DFT results

PBEsol run on cubic AlPtV6 (Pm-3) finished: average DOS within approximately ±0.2 eV of the Fermi level = 1.381 states/eV per atom, isotropic shear modulus μ (Hill approximation) = 97.91 GPa, isotropic Young's modulus in the Voigt–Reuss–Hill (VRH) scheme = 254.1 GPa, elastic stiffness constant C11 = 370.5 GPa, elastic stiffness constant C12 = 128.4 GPa, elastic stiffness constant C44 = 84.94 GPa
PBEsol run on tetragonal Rh5HfY4 (P4/mmm) finished: average DOS within approximately ±0.2 eV of the Fermi level = 0.493 states/eV per atom
PBEsol run on cubic Ag3CrSe4 (P-43m) finished: average DOS within approximately ±0.2 eV of the Fermi level = 0.482 states/eV per atom, near-EF spin polarization = 65.41 %, highest spin moment of any atom = 1.537 μ_B
HSE06 run on CeNiCd (P-62m) finished: average DOS within approximately ±0.2 eV of the Fermi level = 0.767 states/eV per atom